{"formula": "non-crystalline InGaZnO4 formed by cooling at 3 kelvin per picosecond", "case": "Zn atom (bonded to 4 O; 3.96 Å from the defect) at an O vacancy holding one H (charge -1; as H on metal; the missing O was bonded to 3 In; nearest metals In at 1.9 Å, In at 1.9 Å, In at 2.0 Å, Zn at 2.9 Å and Ga at 3.5 Å)", "xc": "LAK on r²SCAN geometries", "remark": "such values missed their lab check; a learned potential made the glass; metals trap two of the electrons, and in HSE06 such forms are almost never as stable as charge +1; includes a lasting rearrangement of the glass", "electric quadrupole interaction constant C_Q(⁶⁷Zn) [MHz]": 20.3}
{"formula": "α-cristobalite SiO2(101) with 4.9 single silanols per nm²", "case": "N atom (in C16H36MgN4; bonded to 2 C and Mg; one of 2 alike) of reacted bis(N,N'-diisopropylacetamidinato)magnesium (turned into C16H36MgN4 (with H2 from the slab, on O)), coverage 0.61 per nm²", "xc": "r²SCAN on r²SCAN+rVV10 geometries", "remark": "other products may be lower", "ground-state q_Bader(N) [e]": -1.39, "Bader charge on core-ionised N, counting the hole's positive charge [e]": -1.24, "adsorbate's uptake of Bader electrons in response to core ionisation (overstates the charge transfer)": 0.08, "highest minus lowest initial-state N 1s core-level shift (CLS) among like atoms [eV]": 0.19}